Simulation summary

Al₅P₂As₃ in Imm2, no. 44; DFT-PBEsol; direction-averaged hole mass mh (harmonic mean) 0.311 m₀
CdGa₂O₄ in Fd3̄m, no. 227, on the lattice of CdIn2O4; DFT-PBE (remark: doubtful); direction-averaged hole mass mh (harmonic mean) 1.814 m₀